Computed values

compound, symmetry, case, measured, theory, remark, result
Lu6In2O, #225, -, -, r2SCAN meta-GGA, -, density of states within about 0.2 eV of the Fermi energy 0.891 states/eV per atom
α-Si3N4, -, sheared by +3.6% between the [0001] and [11-20] axes, -, r2SCAN meta-GGA, doubtful, directional harmonic mean hole mass ⟨1/mh*⟩⁻¹ 1.366 m_0
coloradoite (HgTe), -, -, "density 8.17 g/cm³, a = 6.43 Å (zincblende, 298 K)", r2SCAN meta-GGA, -, density ρ 7.654 g cm⁻³; average nearest-neighbour interatomic distance 2.849 Å; lattice constant a 6.579 Å; shortest interatomic distance involving Hg 2.849 Å
Xe, P63/mmc, at 1.5 GPa, "Xe (solid, Fm-3m) at ambient pressure: bulk modulus 3.63 GPa (4 K, piston-cylinder compression)", BEEF-vdW, -, K0 9 GPa
Hf4ZnGaN2, #187, -, -, PET-OMAD-S (machine-learned potential), -, formation energy -1.1 eV per atom
AlGa4NP4, #160, -3% equibiaxial strain in (0001), -, AM05, -, computed bandgap energy 0.0 eV
WFeCo4Al2, #166, -, -, MACE-MPA-0 (machine-learned potential), -, modulus of rigidity (Hill average) 62.37 GPa; modulus of elasticity (Hill average) 172.1 GPa; C11 371.4 GPa; C12 188.4 GPa; C13 150.1 GPa; C33 423.4 GPa
Rb2NaFeBr6, Fm-3m, -, -, GGA-PBEsol, not the ground state, softest optical mode frequency at q = 0 (negative if unstable) -28.97 cm^-1